According to DFT (PBE), monoclinic Ge2PdNiSi4 [Pm] has a ⟨d⟩ from the Ge site to its 10 NNs of 2.995 angstrom.